the third transition state in the aqueous cleavage of the Si-O bond of Si(OH)3-OGe(OH)3 (a cluster model of SiGe's oxide) by acid hydrolysis with H3O⁺, 3 further explicit waters, etchant at 1 mol/L, associative path; at this point: Si-O breaks | B3LYP-D4/C-PCM | length of the Si–O bond to the leaving group: 2.240 Å | absolute value of the imaginary frequency: 122 1/cm
second transition state in the aqueous cleavage of the Si-O bond of Si(OH)2F-OH by HF with H3O⁺, 3 further explicit waters, etchant at 1 mol/L, its parts already together, associative path; at this point: H transfer | B3LYP-D4/C-PCM | length of the Si–O bond to the leaving group: 1.795 Å | absolute value of the imaginary frequency: 509 1/cm
the fourth intermediate in the aqueous cleavage of the Si-O bond of SiF3-OB(OH)3⁻ (a cluster model of borosilicate glass) by HF with H3O⁺, 3 further explicit waters, etchant at 1 mol/L, its parts already together, associative path; at this point: adduct | B3LYP-D4/C-PCM | length of the Si–O bond to the leaving group: 1.977 Å
first intermediate in the aqueous cleavage of the Si-O bond of Si(OSiH3)(OH)2-OSiH3 (a cluster model of SiO2) by water, 3 further explicit waters, in pure water, associative path; at this point: adduct | B3LYP-D4/C-PCM | length of the Si–O bond to the leaving group: 1.711 Å
TS3 (Si(OSiH3)3-OH + NH3, Si–O cleavage path, SiO2 cluster model, aq.), 3 further explicit waters, etchant at 1 mol/L, associative path; at this point: 3 H transfers | B3LYP-D4/C-PCM | length of the Si–O bond to the leaving group: 1.794 Å | absolute value of the imaginary frequency: 740 1/cm
fourth transition state in the aqueous cleavage of the Si-O bond of Si(OSiH3)F2-OSiH3 (a cluster model of SiO2) by HF, 4 further explicit waters, etchant at 1 mol/L, associative path; at this point: Si-O breaks | B3LYP-D4/C-PCM | length of the Si–O bond to the leaving group: 2.978 Å | absolute value of the imaginary frequency: 51 1/cm
product complex of the gas-phase reaction CH3C(O)OH + Si(OH)3(Si(OH)3) → SiH(OH)3 + Si(OH)3(OC(O)(CH3)), singlet; second reactant: a molecular model of an oxygen vacancy, which is an Si-Si bond; surface modeled: silica | ωB97X-D3(BJ) | Si–O distance (bond formed in the reaction): 1.68 Å | MBO(Si–O) for the bond formed during the reaction: 1.05
first intermediate in the aqueous cleavage of the Si-O bond of Si(OH)3-OAs(OH)2 (a cluster model of arsenic-doped oxide) by HF2⁻, 3 further explicit waters, etchant at 1 mol/L, associative path; at this point: adduct | B3LYP-D4/C-PCM | length of the Si–O bond to the leaving group: 1.678 Å | new Si–F bond length: 1.771 Å | angle subtended at the central atom by the added group and the leaving group: 87 °
gas-phase reaction SiCl(CH3)3 + Si(OH)(NH2)3 → Si(CH3)3(OSi(NH2)3) + HCl, second reactant: a molecular model of a silanol on nitride; surface modeled: silicon nitride | ωB97X-D3(BJ) | length of the newly formed Si–O bond in the first product: 1.65 Å | Si-O Mayer BO (bond formed, product 1): 1.10 | partial charge on the reaction-site silicon of the first product (Hirshfeld): 0.45 e | length of the newly formed H–Cl bond in the second product: 1.28 Å | Mayer bond order (MBO) of the newly formed H–Cl bond in the second product: 0.99
transition state of the gas-phase reaction Al(CH3CH(CH3)O)(CH3)2 + SiH(NH2)3 → AlH(CH3)2 + Si(NH2)3(OCH(CH3)2), singlet path; second reactant: a molecular model of a hydride on nitride; surface modeled: silicon nitride | ωB97X-D3(BJ) | incipient Si–O bond distance: 1.81 Å | forming-bond Si-O Mayer BO: 0.67
second transition state in the aqueous cleavage of the Si-O bond of SiF2-O in the ring SiF2O(SiH2O) (a cluster model of strained SiO2) by acid hydrolysis with H3O⁺, 3 further explicit waters, etchant at 1 mol/L, associative path; at this point: Si-O breaks and 2 H transfers | B3LYP-D4/C-PCM | length of the Si–O bond to the leaving group: 1.857 Å | absolute value of the imaginary frequency: 236 1/cm
third intermediate in the aqueous cleavage of the Si-O bond of SiF3-OSiH3 (a cluster model of SiO2) by HF with H3PO4, 3 further explicit waters, etchant at 1 mol/L, its parts already together, associative path; at this point: adduct | B3LYP-D4/C-PCM | length of the Si–O bond to the leaving group: 1.879 Å
first intermediate in the aqueous cleavage of the Si-O bond of Si(OH)2F-OSiH3 (a cluster model of SiO2) by acid hydrolysis with H3O⁺, 2 further explicit waters, etchant at 1 mol/L, associative path; at this point: adduct | B3LYP-D4/C-PCM | length of the Si–O bond to the leaving group: 1.850 Å
the second intermediate in the aqueous cleavage of the Si-O bond of Si(OH)F2-OSiH3 (a cluster model of SiO2) by HF2⁻, 6 further explicit waters, etchant at 1 mol/L, associative path; at this point: adduct | B3LYP-D4/C-PCM | length of the Si–O bond to the leaving group: 1.799 Å
second transition state in the aqueous cleavage of the Si-O bond of Si(OH)3-OGa(OH)2(H2O) (a cluster model of a silicate of Ga) by HF with H3O⁺, 3 further explicit waters, etchant at 1 mol/L, its parts already together, associative path; at this point: 2 H transfers | B3LYP-D4/C-PCM | length of the Si–O bond to the leaving group: 1.641 Å | absolute value of the imaginary frequency: 531 1/cm
second intermediate in the aqueous cleavage of the Si-O bond of Si(OH)3-OSiH3 (a cluster model of SiO2) by HF with HCl, 3 further explicit waters, etchant at 1 mol/L, its parts already together, associative path; at this point: adduct | B3LYP-D4/C-PCM | length of the Si–O bond to the leaving group: 1.972 Å | new Si–F bond length: 1.676 Å | angle subtended at the central atom by the added group and the leaving group: 179 °
intermediate in the aqueous cleavage of the Si-O bond of Si(CH3)(OH)2-OSi(OH)3 (a cluster model of a low-k organosilicate) by water, 3 further explicit waters, in pure water, associative path; at this point: adduct | B3LYP-D4/C-PCM | length of the Si–O bond to the leaving group: 1.830 Å
Si-O scission intermediate (SiO2 model cluster: Si(OH)3-OSiH3, etching species: OH⁻, solvent: water), 4 further explicit waters, etchant at 1 mol/L, associative path; at this point: adduct | B3LYP-D4/C-PCM | length of the Si–O bond to the leaving group: 1.793 Å
intermediate in the aqueous cleavage of the Si-O bond of Si((CH2)3NH2)(OH)2-OSiH3 (a cluster model of a low-k film or a silane's monolayer) by OH⁻, 3 further explicit waters, etchant at 1 mol/L, associative path; at this point: adduct | B3LYP-D4/C-PCM | length of the Si–O bond to the leaving group: 1.788 Å
third activated complex of the reaction in which an aqueous H2PO4⁻ ion breaks the silicon–oxygen bond of the SiO2 model compound SiF3-OSi(OH)3, 3 further explicit waters, etchant at 1 mol/L, associative path; at this point: H transfer | B3LYP-D4/C-PCM | length of the Si–O bond to the leaving group: 1.728 Å | absolute value of the imaginary frequency: 552 1/cm
transition state in the aqueous cleavage of the Si-O bond of Si(CH3)3-OSi(OH)3 (a cluster model of a silylated oxide or low-k film) by water (helped by H2SO4), 3 further explicit waters, etchant at 1 mol/L, its parts already together, direct path with no adduct; at this point: Si-O forms, Si-O breaks and H transfer | B3LYP-D4/C-PCM | length of the Si–O bond to the leaving group: 1.892 Å | absolute value of the imaginary frequency: 91 1/cm | Si···O distance for the bond being formed: 2.397 Å | angle between the incoming and leaving groups at the reaction center: 176 °
third transition state in the aqueous cleavage of the Si-O bond of SiF3-OSi(OH)3 (a cluster model of SiO2) by two HF, 3 further explicit waters, etchant at 1 mol/L, its parts already together, associative path; at this point: H transfer | B3LYP-D4/C-PCM | length of the Si–O bond to the leaving group: 1.885 Å | absolute value of the imaginary frequency: 492 1/cm
first transition state along the H2SO4-mediated Si–O hydrolysis pathway of an aqueous Si(OH)3-OSiH3 cluster representing SiO2, 3 further explicit waters, etchant at 1 mol/L, its parts already together, associative path; at this point: Si-O forms and H transfer | B3LYP-D4/C-PCM | length of the Si–O bond to the leaving group: 1.806 Å | absolute value of the imaginary frequency: 524 1/cm | Si···O distance for the bond being formed: 1.961 Å | angle between the incoming and leaving groups at the reaction center: 177 °
second saddle point along the reaction coordinate for Si–O cleavage by OH⁻ in water (SiO2 modeled as a Si(OH)F2-OSi(OH)3 cluster), 3 further explicit waters, etchant at 1 mol/L, associative path; at this point: Si-O breaks | B3LYP-D4/C-PCM | length of the Si–O bond to the leaving group: 2.601 Å | absolute value of the imaginary frequency: 71 1/cm
third intermediate in the aqueous cleavage of the Si-O bond of Si(OSiH3)2(OH)-OSiH3 (a cluster model of SiO2) by water (helped by H2PO4⁻), 3 further explicit waters, etchant at 1 mol/L, associative path; at this point: adduct | B3LYP-D4/C-PCM | length of the Si–O bond to the leaving group: 2.004 Å
fourth intermediate in the aqueous cleavage of the Si-O bond of SiF3-OB(OH)3⁻ (a cluster model of borosilicate glass) by water (helped by H3PO4), 3 further explicit waters, etchant at 1 mol/L, associative path; at this point: adduct | B3LYP-D4/C-PCM | length of the Si–O bond to the leaving group: 1.857 Å
fourth transition state in the aqueous cleavage of the Si-O bond of Si(OH)F2-OSiH3 (a cluster model of SiO2) by water (helped by NH4⁺), 3 further explicit waters, etchant at 1 mol/L, associative path; at this point: Si-O breaks | B3LYP-D4/C-PCM | length of the Si–O bond to the leaving group: 2.143 Å | absolute value of the imaginary frequency: 102 1/cm
second transition state in the aqueous cleavage of the Si-O bond of Si(CH3)2F-OSiH3 (a cluster model of a low-k organosilicate) by F⁻, 3 further explicit waters, etchant at 1 mol/L, associative path; at this point: Si-O breaks | B3LYP-D4/C-PCM | length of the Si–O bond to the leaving group: 2.714 Å | absolute value of the imaginary frequency: 60 1/cm
the third transition state in the aqueous cleavage of the Si-O bond of Si(OSiH3)2F-OSiH3 (a cluster model of SiO2) by H2O2 (keeping its O-O bond), 3 further explicit waters, etchant at 1 mol/L, associative path; at this point: Si-O breaks | B3LYP-D4/C-PCM | length of the Si–O bond to the leaving group: 2.316 Å | absolute value of the imaginary frequency: 123 1/cm
intermediate in the aqueous cleavage of the Si-O bond of Si(OH)3-OSi(OH)3 (a cluster model of SiO2) by water (helped by HF), 3 further explicit waters, etchant at 1 mol/L, associative path; at this point: adduct | B3LYP-D4/C-PCM | length of the Si–O bond to the leaving group: 1.738 Å
the second intermediate in the aqueous cleavage of the Si-O bond of SiF3-OSiH3 (a cluster model of SiO2) by two HF, 3 further explicit waters, etchant at 1 mol/L, its parts already together, associative path; at this point: adduct | B3LYP-D4/C-PCM | length of the Si–O bond to the leaving group: 1.911 Å
the first transition state in the aqueous cleavage of the Si-O bond of SiF3-OSi(OH)F2 (a cluster model of SiO2) by acid hydrolysis with H3O⁺, 3 further explicit waters, etchant at 1 mol/L, associative path; at this point: Si-O forms | B3LYP-D4/C-PCM | length of the Si–O bond to the leaving group: 1.605 Å | absolute value of the imaginary frequency: 123 1/cm | Si···O distance for the bond being formed: 2.277 Å | angle between the incoming and leaving groups at the reaction center: 82 °